Simulation summary

We ran r²SCAN on the titanium aluminum indium oxide Ti6AlInO2 in Amm2 and found that its calculated bandgap is 0.00 eV.